First-principles data

| compound | case | theory | quadrupole coupling eQVzz/h of ²⁷Al [MHz] | net spin on the atom (in its Voronoi cell) [electrons] |
|---|---|---|---|---|
| 2H-aluminum nitride | zirconium on the aluminum site neighboring a vacancy on the nitrogen sublattice, charge -1, spin 1/2, about Cs symmetry, nucleus: Al with 3 N at 1.91 to 1.95 Å, 2.75 Å from the atom with the most spin | DD-PBE0 on HSE06 geometries | -7.98 | 0.059 |